Computed values

crystal & case & functional & fluorine-carbon distance in the transition-state geometry, for the bond that breaks [angstrom] & lower limit of the imaginary vibrational frequency at the transition state [1/cm] \\
\hline
clean Au(111) & etch step CF4(g) → CF3 (on 1 Au) + F (on 3 Au) (CF4 breaking its C-F bond), 1.16 nm² cell & r2SCAN+rVV10 & 2.25 & 191 \\